{"compound": "a-In-Ga-Zn-O (In:Ga:Zn = 1:3:2) containing an O_i defect", "system": "at a site where it rests at charge 0 as a peroxide ion, with O bonded to Zn at 2.06 Å, In at 2.16 Å, Zn at 2.17 Å, and O bonded to Zn at 1.94 Å, Zn at 1.99 Å, Fermi level at the conduction band minimum, against ½O2", "method": "DD-PBE0", "remark": "a learned potential made the glass; not checked against measurements, and a related check on crystals missed; one site in one model", "energy required to form the defect in charge state 0 [eV]": 1.26, "energy required to form the defect in charge state -2 [eV]": -2.26}